Relaxed structures from a DFT study of Sn on Ga's site at the perfect basal screw dislocation in GaN (P63mc)

They can include metastable forms and reference structures, such as a clean host or a free molecule. Learned potentials proposed many of the starting structures, and made any amorphous part.

The defect in the dipole's cell (Ga287N288Sn, charge +1), relaxed in r2SCAN:
576
Lattice="16.6421 -15.5336 1.5917 16.5744 15.5336 -1.592 0 0 12.7345" pbc="T T T"
N 23.269 7.445 -0.685
Ga 10.366 8.081 -0.626
N 12.207 7.451 -0.474
Ga 21.431 8.095 -0.516
N 21.437 10.046 -0.494
Ga 12.218 10.656 -0.486
N 21.429 4.878 -0.407
Ga 12.219 5.498 -0.417
N 17.74 7.458 -0.407
Ga 15.9 8.089 -0.399
N 15.903 10.04 -0.4
Ga 17.743 10.679 -0.396
Ga 21.391 2.933 -0.254
N 15.906 4.864 -0.314
Ga 17.74 5.509 -0.325
N 17.738 12.63 -0.321
Ga 15.903 13.263 -0.296
N 12.204 2.264 -0.184
N 17.723 2.274 -0.14
Ga 15.89 2.915 -0.148
N 15.924 -0.319 0.133
Ga 17.747 0.327 0.105
N 21.431 -0.324 0.188
Ga 12.239 0.318 0.18
Ga 23.216 0.362 0.211
N 3.861 2.276 0.21
Ga 29.753 2.916 0.196
N 17.765 -2.905 0.32
Ga 15.925 -2.268 0.297
N 12.245 -2.917 0.389
Ga 21.451 -2.278 0.41
N 10.429 -0.322 0.378
N 25.997 2.227 0.384
Ga 10.412 -2.266 0.533
Ga 23.302 -4.863 0.647
N 23.291 -2.903 0.614
Ga 7.61 2.904 0.562
N 7.613 4.855 0.612
Ga 26.047 5.508 0.63
N 10.404 -5.496 0.655
N 27.013 -5.493 0.942
Ga 6.701 -4.844 0.939
Ga 24.2 8.094 0.885
N 6.692 -2.891 0.966
Ga 27.031 -2.315 1.041
Ga 24.208 2.915 1.025
N 24.22 4.855 0.985
Ga 9.443 5.489 0.965
N 9.43 7.446 0.952
N 20.502 7.462 1.091
Ga 13.138 8.08 1.125
N 13.143 10.031 1.112
Ga 20.507 10.682 1.114
N 28.861 -2.926 1.205
Ga 4.856 -2.269 1.176
N 27.068 -0.355 1.158
N 9.392 2.25 1.243
N 13.147 4.861 1.199
Ga 20.498 5.517 1.186
N 14.977 7.452 1.193
Ga 18.662 8.096 1.177
N 18.666 10.045 1.187
Ga 14.982 10.671 1.193
Ga 6.646 0.352 1.319
N 18.665 4.871 1.273
Ga 14.982 5.501 1.264
N 14.979 12.623 1.281
Ga 18.663 13.267 1.279
N 4.839 -0.318 1.393
Ga 28.887 0.318 1.4
N 20.469 2.273 1.381
Ga 13.134 2.912 1.398
Ga 18.64 2.923 1.43
N 32.54 -0.32 1.46
Ga 1.155 0.328 1.483
N 14.968 2.271 1.459
N 15.004 -13.266 1.729
N 18.674 -0.319 1.723
Ga 14.996 0.322 1.708
Ga 20.487 0.338 1.728
Ga 18.682 -12.612 1.755
N 13.174 -0.322 1.787
N 28.811 2.258 1.783
Ga 4.795 2.926 1.842
N 18.696 -10.662 1.914
Ga 15.018 -10.029 1.923
N 15.007 -2.909 1.905
Ga 18.683 -2.27 1.904
Ga 27.012 2.963 1.928
N 13.18 -10.675 1.992
Ga 20.534 -10.022 2
N 15.007 -8.081 1.994
Ga 18.692 -7.44 2.008
N 18.694 -5.49 1.998
Ga 15.007 -4.857 1.993
N 20.525 -2.906 2.004
Ga 13.168 -2.27 1.954
N 24.21 -0.346 1.995
Ga 9.445 0.321 1.961
N 6.59 2.244 2.026
N 20.532 -8.073 2.095
Ga 13.169 -7.442 2.061
N 13.17 -5.497 2.075
Ga 20.532 -4.86 2.069
N 9.463 -8.083 2.236
N 9.463 -2.904 2.166
Ga 24.219 -2.307 2.222
N 26.999 4.875 2.183
Ga 6.663 5.489 2.193
Ga 24.235 -7.451 2.301
N 24.241 -5.487 2.268
Ga 9.472 -4.852 2.26
N 7.634 -5.489 2.51
Ga 26.08 -4.863 2.522
Ga 7.641 -2.253 2.547
N 23.269 7.447 2.499
N 26.069 -2.885 2.615
N 10.388 4.853 2.597
Ga 23.268 5.5 2.586
Ga 10.366 8.08 2.557
N 12.207 7.451 2.71
Ga 21.431 8.097 2.668
N 21.437 10.046 2.69
Ga 12.22 10.654 2.7
N 3.924 -2.901 2.768
Ga 29.788 -2.279 2.824
N 7.688 -0.31 2.759
Sn 26.02 0.323 2.838
N 23.202 2.24 2.761
Ga 10.377 2.908 2.833
N 21.431 4.876 2.776
Ga 12.219 5.498 2.767
N 17.74 7.458 2.776
Ga 15.9 8.089 2.785
N 15.903 10.04 2.783
Ga 17.743 10.679 2.788
Ga 21.392 2.931 2.933
N 15.906 4.864 2.87
Ga 17.74 5.509 2.859
N 17.738 12.63 2.863
Ga 15.903 13.263 2.889
N 2.08 -0.316 3.05
N 29.785 -0.325 2.993
Ga 3.905 0.34 3.033
N 12.204 2.264 2.999
N 17.724 2.274 3.044
Ga 15.89 2.915 3.036
Ga 31.62 0.321 3.068
N 17.758 -13.26 3.324
Ga 15.93 -12.617 3.335
N 15.924 -0.318 3.318
Ga 17.748 0.327 3.292
N 21.407 -0.33 3.378
Ga 12.239 0.318 3.364
Ga 23.173 0.359 3.443
N 3.861 2.275 3.393
Ga 29.751 2.918 3.386
N 15.937 -10.67 3.502
Ga 17.774 -10.025 3.511
N 17.765 -2.904 3.505
Ga 15.925 -2.268 3.481
N 21.463 -10.656 3.593
Ga 12.263 -10.018 3.606
N 17.769 -8.076 3.594
Ga 15.93 -7.441 3.586
N 15.931 -5.493 3.587
Ga 17.769 -4.855 3.581
N 12.245 -2.917 3.573
Ga 21.444 -2.284 3.6
N 10.429 -0.323 3.562
N 26.007 2.322 3.552
N 12.241 -8.076 3.662
Ga 21.462 -7.446 3.701
N 21.465 -5.491 3.679
Ga 12.243 -4.862 3.673
Ga 10.412 -2.266 3.717
Ga 7.61 2.904 3.745
Ga 10.399 -7.443 3.815
N 10.403 -5.496 3.839
Ga 23.301 -4.861 3.842
N 23.288 -2.898 3.814
N 7.612 4.855 3.795
Ga 26.05 5.502 3.823
N 23.301 -8.088 3.871
N 27.014 -5.493 4.125
Ga 6.701 -4.843 4.124
N 6.692 -2.891 4.149
Ga 9.443 5.489 4.149
N 9.431 7.445 4.135
Ga 24.201 8.093 4.07
Ga 24.183 2.929 4.241
N 24.218 4.863 4.171
Ga 27.042 -2.315 4.271
N 20.503 7.462 4.275
Ga 13.138 8.081 4.31
N 13.142 10.031 4.297
Ga 20.506 10.682 4.298
N 28.869 -2.927 4.393
Ga 4.856 -2.269 4.36
N 9.392 2.25 4.426
N 13.147 4.86 4.382
Ga 14.982 5.501 4.448
Ga 20.499 5.516 4.371
N 14.977 7.452 4.377
Ga 18.662 8.096 4.361
N 18.667 10.045 4.371
Ga 14.982 10.67 4.378
N 27.088 -0.351 4.484
Ga 6.646 0.352 4.502
N 18.665 4.872 4.456
N 14.982 12.621 4.466
Ga 18.663 13.268 4.463
N 4.839 -0.318 4.576
N 32.54 -0.319 4.644
Ga 28.9 0.323 4.622
N 14.968 2.271 4.643
N 20.469 2.274 4.566
Ga 13.134 2.912 4.581
Ga 18.641 2.923 4.614
Ga 1.155 0.328 4.667
N 15.001 -13.265 4.912
Ga 18.682 -12.612 4.938
N 18.674 -0.318 4.911
Ga 14.996 0.322 4.893
Ga 20.487 0.339 4.929
N 13.174 -0.322 4.971
N 28.815 2.263 4.97
Ga 4.795 2.926 5.025
N 18.696 -10.662 5.097
Ga 15.018 -10.028 5.108
N 15.006 -2.909 5.089
Ga 13.168 -2.271 5.138
Ga 18.682 -2.269 5.09
Ga 9.445 0.32 5.144
N 13.179 -10.673 5.175
Ga 20.534 -10.022 5.184
N 15.007 -8.08 5.178
Ga 13.169 -7.441 5.248
Ga 18.692 -7.44 5.192
N 18.694 -5.489 5.182
Ga 15.007 -4.857 5.177
N 20.523 -2.905 5.193
N 24.323 -0.304 5.164
N 6.59 2.244 5.209
Ga 27.003 2.927 5.171
N 20.532 -8.072 5.279
N 13.17 -5.496 5.26
Ga 20.532 -4.859 5.255
N 9.464 -8.087 5.422
Ga 9.472 -4.852 5.444
N 9.463 -2.904 5.35
Ga 24.249 -2.263 5.407
N 26.996 4.858 5.374
Ga 6.662 5.487 5.377
Ga 24.234 -7.454 5.485
N 24.241 -5.495 5.452
N 7.634 -5.49 5.693
Ga 26.078 -4.871 5.71
Ga 7.641 -2.253 5.731
N 23.269 7.449 5.684
Ga 10.367 8.077 5.742
N 26.069 -2.913 5.805
N 10.388 4.852 5.78
Ga 23.267 5.503 5.775
N 7.688 -0.31 5.943
N 23.199 2.246 5.935
N 12.208 7.449 5.894
Ga 21.43 8.097 5.852
N 21.437 10.047 5.873
Ga 12.215 10.66 5.883
N 3.924 -2.901 5.951
Ga 29.793 -2.28 6.016
Ga 10.377 2.907 6.016
N 21.43 4.877 5.961
Ga 12.22 5.497 5.95
Ga 17.74 5.509 6.043
N 17.74 7.457 5.96
Ga 15.9 8.089 5.969
N 15.904 10.039 5.967
Ga 17.743 10.679 5.972
N 17.74 12.629 6.047
Ga 26.06 0.323 6.071
Ga 21.395 2.93 6.12
N 15.906 4.864 6.053
Ga 15.904 13.263 6.074
N 2.08 -0.316 6.233
N 29.803 -0.329 6.191
Ga 3.905 0.34 6.216
N 12.204 2.263 6.183
N 17.723 2.274 6.228
Ga 15.889 2.915 6.22
Ga 31.627 0.321 6.259
N 17.758 -13.26 6.508
Ga 15.93 -12.617 6.519
N 15.923 -0.318 6.503
Ga 12.238 0.318 6.548
Ga 17.747 0.328 6.478
N 21.452 -0.32 6.555
Ga 23.254 0.35 6.611
N 3.861 2.275 6.577
Ga 29.754 2.916 6.575
N 15.937 -10.67 6.686
Ga 17.774 -10.025 6.695
N 17.764 -2.904 6.69
Ga 15.924 -2.268 6.666
N 10.429 -0.323 6.745
N 26.002 2.246 6.735
N 21.462 -10.656 6.777
Ga 12.258 -10.026 6.792
N 12.239 -8.081 6.846
N 17.769 -8.076 6.778
Ga 15.93 -7.442 6.77
N 15.931 -5.493 6.771
Ga 17.768 -4.855 6.765
N 12.245 -2.917 6.757
Ga 21.458 -2.275 6.781
Ga 21.464 -7.444 6.885
N 21.468 -5.489 6.862
Ga 12.243 -4.862 6.858
Ga 10.412 -2.266 6.901
Ga 7.61 2.903 6.929
Ga 10.399 -7.445 7
N 10.403 -5.497 7.023
Ga 23.306 -4.852 7.02
N 23.299 -2.89 6.987
N 7.612 4.853 6.979
Ga 26.05 5.498 7.008
N 23.301 -8.09 7.055
N 27.015 -5.502 7.309
Ga 6.701 -4.844 7.307
N 6.692 -2.891 7.333
Ga 9.443 5.487 7.332
N 9.43 7.442 7.319
Ga 24.202 8.093 7.254
Ga 27.03 -2.281 7.438
Ga 24.21 2.91 7.406
N 24.22 4.854 7.352
Ga 4.857 -2.269 7.543
N 20.502 7.462 7.458
Ga 13.137 8.082 7.492
Ga 18.662 8.096 7.545
N 13.141 10.032 7.479
Ga 20.507 10.682 7.482
N 28.859 -2.923 7.575
N 27.055 -0.334 7.608
N 9.392 2.249 7.61
N 13.148 4.859 7.566
N 18.665 4.871 7.64
Ga 14.982 5.501 7.631
Ga 20.499 5.516 7.554
N 14.977 7.452 7.56
N 18.667 10.045 7.555
Ga 14.98 10.671 7.56
N 14.98 12.622 7.648
Ga 18.664 13.267 7.647
Ga 6.646 0.351 7.686
N 20.469 2.273 7.747
N 4.84 -0.318 7.759
N 32.546 -0.321 7.831
Ga 28.865 0.316 7.794
N 14.968 2.27 7.826
Ga 13.134 2.912 7.765
Ga 18.642 2.922 7.797
Ga 1.157 0.328 7.852
N 15.006 -13.265 8.097
Ga 18.682 -12.612 8.122
N 18.686 -0.317 8.09
Ga 14.995 0.322 8.077
Ga 20.507 0.338 8.1
N 13.173 -0.322 8.155
N 28.813 2.26 8.153
Ga 4.795 2.926 8.208
N 18.697 -10.662 8.281
Ga 15.018 -10.029 8.292
N 15.006 -2.91 8.273
Ga 13.168 -2.271 8.322
Ga 18.688 -2.268 8.272
Ga 9.445 0.32 8.328
Ga 26.99 2.909 8.333
N 13.18 -10.674 8.36
Ga 20.534 -10.022 8.367
N 15.007 -8.081 8.361
Ga 13.168 -7.444 8.432
Ga 18.693 -7.44 8.376
N 13.17 -5.498 8.444
N 18.696 -5.489 8.365
Ga 15.007 -4.858 8.361
Ga 20.535 -4.857 8.437
N 20.529 -2.902 8.372
N 24.306 -0.312 8.361
N 6.59 2.244 8.393
N 20.533 -8.072 8.462
N 9.463 -2.904 8.534
N 9.464 -8.089 8.606
N 24.242 -5.493 8.633
Ga 9.472 -4.852 8.628
Ga 24.249 -2.262 8.59
N 26.995 4.848 8.556
Ga 6.663 5.487 8.56
Ga 24.235 -7.452 8.667
N 7.635 -5.49 8.877
Ga 26.08 -4.865 8.887
Ga 7.641 -2.254 8.915
N 23.269 7.445 8.866
Ga 10.367 8.077 8.923
N 26.07 -2.911 8.98
N 10.388 4.852 8.964
Ga 23.269 5.496 8.954
Ga 21.431 8.096 9.036
N 3.925 -2.901 9.135
N 7.688 -0.31 9.126
N 23.197 2.245 9.112
N 21.43 4.877 9.144
Ga 12.22 5.497 9.134
N 12.208 7.449 9.076
N 17.74 7.457 9.143
N 21.437 10.046 9.057
Ga 12.214 10.661 9.064
Ga 29.788 -2.278 9.194
Ga 26.058 0.314 9.191
Ga 10.377 2.907 9.2
N 15.905 4.864 9.237
Ga 17.739 5.509 9.226
Ga 15.9 8.089 9.152
N 15.904 10.039 9.15
Ga 17.743 10.679 9.155
N 17.739 12.63 9.23
Ga 21.397 2.93 9.299
Ga 15.903 13.263 9.255
N 2.083 -0.316 9.418
N 29.795 -0.328 9.364
Ga 3.906 0.34 9.4
Ga 31.62 0.321 9.438
N 12.204 2.263 9.366
N 17.723 2.273 9.41
Ga 15.89 2.915 9.403
N 17.759 -13.26 9.692
Ga 15.931 -12.617 9.704
N 15.926 -0.318 9.684
N 21.446 -0.321 9.741
Ga 12.238 0.318 9.731
Ga 17.751 0.327 9.656
Ga 15.926 -2.268 9.848
Ga 23.246 0.352 9.787
N 3.862 2.275 9.761
Ga 29.749 2.913 9.754
N 15.937 -10.67 9.87
Ga 17.774 -10.025 9.879
Ga 17.769 -4.855 9.948
N 12.244 -2.917 9.941
N 17.766 -2.904 9.871
N 10.429 -0.323 9.929
N 25.998 2.24 9.919
N 21.462 -10.656 9.96
Ga 12.254 -10.032 9.976
N 12.239 -8.085 10.03
N 17.77 -8.076 9.961
Ga 15.93 -7.442 9.953
N 15.931 -5.493 9.954
N 21.468 -5.49 10.045
Ga 12.243 -4.863 10.041
Ga 21.458 -2.275 9.963
Ga 21.464 -7.445 10.068
Ga 10.412 -2.266 10.084
Ga 7.61 2.904 10.113
N 23.301 -8.09 10.237
Ga 10.399 -7.446 10.183
N 10.403 -5.498 10.206
Ga 23.305 -4.853 10.201
N 23.298 -2.893 10.171
N 7.613 4.855 10.162
Ga 26.05 5.493 10.187
Ga 24.202 8.09 10.437
N 27.015 -5.502 10.49
Ga 6.701 -4.845 10.491
N 6.692 -2.892 10.517
N 24.22 4.853 10.535
Ga 9.444 5.489 10.516
N 9.431 7.444 10.503
Ga 27.027 -2.282 10.607
Ga 24.212 2.909 10.576
N 20.502 7.462 10.642
Ga 4.857 -2.269 10.727
N 13.147 4.86 10.75
Ga 20.498 5.516 10.736
N 14.977 7.452 10.744
Ga 13.137 8.081 10.675
Ga 18.662 8.096 10.728
N 13.142 10.032 10.661
N 18.666 10.045 10.738
Ga 14.981 10.67 10.743
Ga 20.507 10.681 10.665
N 28.857 -2.923 10.757
N 27.049 -0.334 10.76
N 9.393 2.25 10.794
N 18.665 4.872 10.824
Ga 14.982 5.501 10.815
N 14.98 12.621 10.831
Ga 18.663 13.267 10.83
N 4.84 -0.318 10.944
Ga 6.646 0.352 10.87
N 20.467 2.274 10.93
Ga 13.134 2.912 10.948
N 32.544 -0.32 11.01
Ga 1.157 0.328 11.034
Ga 28.861 0.314 10.964
N 14.968 2.27 11.01
Ga 18.641 2.923 10.98
N 15.003 -13.265 11.281
Ga 18.683 -12.612 11.306
N 13.174 -0.322 11.338
N 18.68 -0.318 11.273
Ga 14.996 0.322 11.258
Ga 20.496 0.339 11.279
N 28.811 2.257 11.337
Ga 4.796 2.927 11.392
N 13.179 -10.676 11.544
N 18.697 -10.662 11.465
Ga 15.016 -10.03 11.475
N 15.007 -8.081 11.545
N 18.695 -5.489 11.548
Ga 15.007 -4.858 11.544
N 15.006 -2.91 11.456
Ga 13.168 -2.27 11.505
Ga 18.686 -2.269 11.454
Ga 9.445 0.321 11.512
Ga 26.989 2.906 11.507
Ga 20.534 -10.022 11.55
N 20.532 -8.073 11.645
Ga 13.168 -7.446 11.614
Ga 18.693 -7.44 11.559
N 13.17 -5.499 11.627
Ga 20.533 -4.859 11.618
N 20.526 -2.904 11.554
N 24.297 -0.316 11.551
N 6.591 2.244 11.577
N 9.463 -2.904 11.718
N 26.992 4.844 11.741
Ga 6.663 5.489 11.744
N 9.465 -8.092 11.789
Ga 24.235 -7.455 11.849
N 24.241 -5.496 11.815
Ga 9.472 -4.852 11.81
Ga 24.245 -2.266 11.771
N 7.635 -5.492 12.061
Ga 26.078 -4.87 12.066
Ga 7.641 -2.253 12.098
N 10.388 4.853 12.148
Ga 23.268 5.496 12.135
N 26.068 -2.914 12.156
N 3.924 -2.901 12.319
N 7.688 -0.31 12.31
Ga 26.049 0.314 12.318
N 23.194 2.249 12.296
Ga 29.789 -2.282 12.372
Ga 10.377 2.908 12.384
N 29.796 -0.329 12.538
N 2.08 -0.316 12.601
Ga 3.905 0.34 12.584
Ga 31.624 0.321 12.616
N 17.759 -13.26 12.875
Ga 15.931 -12.618 12.885
N 15.937 -10.67 13.053
N 21.463 -10.656 13.144
Ga 17.775 -10.025 13.062
N 17.77 -8.076 13.144
Ga 15.93 -7.442 13.136
N 15.931 -5.493 13.138
Ga 17.769 -4.856 13.131
Ga 12.253 -10.032 13.158
N 12.238 -8.085 13.214
N 21.465 -5.492 13.228
Ga 12.243 -4.862 13.224
Ga 21.462 -7.447 13.251
N 23.301 -8.088 13.423
Ga 10.4 -7.443 13.364
